Within LAK, K2WAgBr6 in Fm-3m (at 4 GPa) is found to have an average DOS within approximately ±0.2 eV of the Fermi level of 1.102 states/eV per atom. Al1 As2 Hf1 Tl1 in P-4m2 was studied in revPBE, where its average DOS within approximately ±0.2 eV of the Fermi level equals 0.696 states/eV per atom. Within DFT (PBEsol), Ge1 Mn1 Ni1 Rh1 in F-43m is found to have an average DOS within approximately ±0.2 eV of the Fermi level of 0.796 states/eV per atom, an average vF of 3.505 10⁵ m/s, a spin polarization near EF of -32.31 % and a largest atomic spin magnetic moment of 3.351 μB. Within DFT (PBE), TaRu2Co in P4/mmm is found to have an average DOS within approximately ±0.2 eV of the Fermi level of 1.154 states/eV per atom and an average vF of 3.761 10⁵ m/s.